First-principles data

[DFT-r2SCAN] O vacancy decorated with NH near the interface of amorphous HfO2 on amorphous In2O3, 2.4 Å into the a-In2O3 from interface 1 (remark: one site in one model; a metastable level in HSE06; the glass itself may hold the carrier; the passivant doesn't stay bonded at the defect; the defect moves or rebonds away from this site; includes a wider rearrangement of the stack; the same calculation in HSE06 missed its lab check): (+5/+4) charge transition level above the a-In2O3 VBM = 0.73 eV